Simulation summary

When Sb substituting for Se (next to 2 Pt and 1 Zr) in a sheet of ZrPt2Se3Te3 (11.1% Sb) is calculated with DFT-PBEsol, the density of states within about 0.4 eV of the Fermi energy is 0.226 states/eV per atom.

We ran DFT-r2SCAN on N substituting for O (site 3 of 3) in RuIr3O8 (C2/m) (12.5% N) and found that its density of states within about 0.4 eV of the Fermi energy is 0.419 states/eV per atom.

We ran SCAN on strontium disilicide (Fddd, #70) (remark: doubtful) and found that its density of states within about 0.4 eV of the Fermi energy is 0.273 states/eV per atom.

We ran DFT-PBEsol on a neutral vacancy on the C sublattice (V_C) (site 2 of 2) in Ti₆AlSiC₄ (P6̄m2, #187) (periodic cell with 48 atoms) and found that its density of states within about 0.4 eV of the Fermi energy is 0.361 states/eV per atom.

When a sheet of TaMo3Se8 is calculated with DFT-PBEsol, the density of states within about 0.4 eV of the Fermi energy is 0.386 states/eV per atom.

When Sb at the S position (Sb_S) (site 2 of 3) in PtSeS (P3m1, #156) (16.7% Sb-doped) is calculated with LDA (VWN), the density of states within about 0.4 eV of the Fermi energy is 0.239 states/eV per atom.

When Cd at the In position (Cd_In) (4-fold site) in KAu₄In₆ (P6̄m2, #187) (16.7% Cd-doped) is calculated with WC, the density of states within about 0.4 eV of the Fermi energy is 0.333 states/eV per atom.

When IrPtGeSi (Pm) is calculated with DFT-PBE, the density of states within about 0.4 eV of the Fermi energy is 0.194 states/eV per atom.